Q: What does r2SCAN give for an O atom (bonded to 1 In and 3 Zn; to 1 In and 2 Zn without the defect; 2.41 Å from the defect) at interstitial H (charge -1; as H on metal; nearest metals Zn at 1.7 Å, In at 1.9 Å, Zn at 2.2 Å, In at 2.5 Å and Zn at 2.9 Å) in amorphous In-Zn oxide (In:Zn = 1:3) (remark: such values missed their lab check; a learned potential made the glass; usually not the lowest form at this charge)?
A: The quadrupole coupling C_Q of ¹⁷O is 1.89 MHz and the field-gradient asymmetry η is 0.55.

Task: estimate the r2SCAN ΔSCF result for the Si-vacancy pair (SiAl–VAl) in zinc blende AlAs [No. 216] (charge -2, atom: Si with 4 As at 2.33 to 2.42 Å, part of the defect) (remark: such values missed their lab check; one k-point can split like atoms by about 0.3 eV; the frozen core may make Si's shifts 10 to 20% too large).
Answer: initial-state part of the Si 2p shift (relative to Si on Al's site at charge +1) -1.11 eV